At the DFT-PBEsol level, PtGaAgZn (space group P4mm) shows a direction-averaged Drude plasma frequency of 7.899 eV, an ab-plane unscreened plasma frequency of 8.096 eV, a Drude plasma energy ħω_p along the c axis of 7.489 eV, a direction-averaged resistivity scaling figure of merit (ρ0λ) of 8.766 10⁻¹⁶ Ω m², a resistivity–mean free path product in the basal plane of 8.317 10⁻¹⁶ Ω m² and a ρλ figure of merit for c-axis transport of 9.828 10⁻¹⁶ Ω m².